Q: What does r²SCAN give for ScCoSn (space group #189)?
A: The Bader volume averaged over Sc sites is 11.2 Å3, the Bader volume averaged over Co sites is 18.1 Å3 and the Bader volume averaged over Sn sites is 23.1 Å3.

Q: What does r²SCAN+U give for orthorhombic PrMnO₃?
A: The Bader volume averaged over Pr sites is 16.4 Å3, the Bader volume averaged over Mn sites is 7.7 Å3 and the Bader volume averaged over O sites is 12.3 Å3.

Task: estimate the r²SCAN result for Na₂PuTiSe₄ (space group #10).
Answer: Bader volume averaged over Na sites 9.5 Å3, Bader volume averaged over Pu sites 20.4 Å3, Bader volume averaged over Ti sites 11.6 Å3 and Bader volume averaged over Se sites 35.1 Å3

Q: What does r²SCAN give for IrZn₅ (space group #65)?
A: The Bader volume averaged over Ir sites is 19.8 Å3 and the Bader volume averaged over Zn sites is 12.6 Å3.